{"formula": "an isolated pair of neutral Ni and Rb atoms", "case": "lowest electronic state found, classical scattering by the repulsive part of the potential, by centre-of-mass energy", "xc": "scalar-relativistic PBE0", "remark": "not checked against measurements", "σ_MT(E = 100 eV) [Å²]": 3.69, "σ_MT(E = 300 eV) [Å²]": 2.35, "σ_MT(E = 1000 eV) [Å²]": 1.34, "σ_MT(E = 3000 eV) [Å²]": 0.691}